First-principles data

- cyclo[C(CO)CHCHCHCH]* on Ir(100): RPBE//rev-vdW-DF2 (remark: the same calculation in rev-vdW-DF2 missed its lab check on binding energies) harmonic free energy of adsorption at 10 Pa (200 °C) -0.97 eV, harmonic free energy of adsorption at 10 Pa (300 °C) -0.67 eV, harmonic free energy of adsorption at 10 Pa (400 °C) -0.38 eV
- CH2CHNCCH2 adsorbed on CoSi2(110) exposing both Co and Si atoms: rev-vdW-DF2 (remark: this method missed its lab check on binding energies; the surface itself rearranges) harmonic free energy of adsorption at 10 Pa (200 °C) -1.35 eV, harmonic free energy of adsorption at 10 Pa (300 °C) -1.01 eV, harmonic free energy of adsorption at 10 Pa (400 °C) -0.68 eV
- AlCl3/D0_23-ZrAl3(110) (Al-terminated): RPBE//rev-vdW-DF2 (remark: the same calculation in rev-vdW-DF2 missed its lab check on binding energies) harmonic free energy of adsorption at 10 Pa (200 °C) -0.13 eV, harmonic free energy of adsorption at 10 Pa (300 °C) 0.12 eV, harmonic free energy of adsorption at 10 Pa (400 °C) 0.37 eV
- Al(CH3CH(CH2)CH3)3 adsorbed on Al/Cu-terminated θ-CuAl2(101): optB88-vdW//rev-vdW-DF2 (remark: the same calculation in rev-vdW-DF2 missed its lab check on binding energies; some starts fell apart, so it may be short-lived) harmonic free energy of adsorption at 10 Pa (200 °C) 0.06 eV, harmonic free energy of adsorption at 10 Pa (300 °C) 0.34 eV, harmonic free energy of adsorption at 10 Pa (400 °C) 0.62 eV
- SiI3N(CH3)2 adsorbed on Ti5Si3(0001) exposing both Si and Ti atoms: r2SCAN+rVV10//rev-vdW-DF2 (remark: the same calculation in rev-vdW-DF2 missed its lab check on binding energies; run without spin, with rev-vdW-DF2's change with spin added; the program warned about an electronic state) harmonic free energy of adsorption at 10 Pa (200 °C) -0.47 eV, harmonic free energy of adsorption at 10 Pa (300 °C) -0.16 eV, harmonic free energy of adsorption at 10 Pa (400 °C) 0.15 eV
- cyclo[CH2CH2CH2CHCH]* on Pt(111): r2SCAN+rVV10//rev-vdW-DF2 (remark: the same calculation in rev-vdW-DF2 missed its lab check on binding energies) harmonic free energy of adsorption at 10 Pa (200 °C) -0.65 eV, harmonic free energy of adsorption at 10 Pa (300 °C) -0.37 eV, harmonic free energy of adsorption at 10 Pa (400 °C) -0.09 eV
- Al(C2H5)2I adsorbed on Al-terminated γ-TiAl(110): r2SCAN+rVV10//rev-vdW-DF2 (remark: the same calculation in rev-vdW-DF2 missed its lab check on binding energies; some starts fell apart, so it may be short-lived; the slab's lower magnetic state isn't used) harmonic free energy of adsorption at 10 Pa (200 °C) -0.23 eV, harmonic free energy of adsorption at 10 Pa (300 °C) 0.06 eV, harmonic free energy of adsorption at 10 Pa (400 °C) 0.34 eV
- C2H4 adsorbed on HfN(100) exposing both Hf and N atoms: rev-vdW-DF2 (remark: this method missed its lab check on binding energies) harmonic free energy of adsorption at 10 Pa (200 °C) 0.16 eV, harmonic free energy of adsorption at 10 Pa (300 °C) 0.40 eV, harmonic free energy of adsorption at 10 Pa (400 °C) 0.64 eV
- HN(CH3)2 adsorbed on the (010) surface of ScSi with mixed Sc/Si termination (lattice parameters c < a < b): optB88-vdW//rev-vdW-DF2 (remark: the same calculation in rev-vdW-DF2 missed its lab check on binding energies) harmonic free energy of adsorption at 10 Pa (200 °C) -0.02 eV, harmonic free energy of adsorption at 10 Pa (300 °C) 0.22 eV, harmonic free energy of adsorption at 10 Pa (400 °C) 0.46 eV
- iPr-dad adsorbed on Ni/Si-terminated NiSi(010) (axes b < a < c), iPr-dad: 1,4-diisopropyl-1,4-diazabutadiene: RPBE//rev-vdW-DF2 (remark: the same calculation in rev-vdW-DF2 missed its lab check on binding energies; may include a sideways shift of the top layer, which this method favours) harmonic free energy of adsorption at 10 Pa (200 °C) 0.32 eV, harmonic free energy of adsorption at 10 Pa (300 °C) 0.64 eV, harmonic free energy of adsorption at 10 Pa (400 °C) 0.95 eV
- BF3 adsorbed on Rh(100): r2SCAN+rVV10//rev-vdW-DF2 (remark: the same calculation in rev-vdW-DF2 missed its lab check on binding energies) harmonic free energy of adsorption at 10 Pa (200 °C) 0.70 eV, harmonic free energy of adsorption at 10 Pa (300 °C) 0.90 eV, harmonic free energy of adsorption at 10 Pa (400 °C) 1.10 eV
- AlH3(N(CH3)3) adsorbed on Al/Cu-terminated η2-CuAl(001) (axes b < c < a): RPBE//rev-vdW-DF2 (remark: the same calculation in rev-vdW-DF2 missed its lab check on binding energies) harmonic free energy of adsorption at 10 Pa (200 °C) 0.11 eV, harmonic free energy of adsorption at 10 Pa (300 °C) 0.39 eV, harmonic free energy of adsorption at 10 Pa (400 °C) 0.67 eV